DFT results

With r2SCAN, we obtain for an ordered alloy with Al on 1 of 4 Ga sites in GaAs (F-43m) (neutral Ga3AlAs4 cell of symmetry P-43m, in shear on (111) along [11-2], other stresses relaxed) a distance between the Ga-As neighbours that the load stretches most (at 38.5% shear strain) of 2.552 Å, a distance between the Ga-As neighbours that the load stretches most (at 42% shear strain) of 2.562 Å, a distance between the Ga-As neighbours that the load stretches most (at 45.5% shear strain) of 2.573 Å and a distance between the Ga-As neighbours that the load stretches most (at 49% shear strain) of 2.583 Å.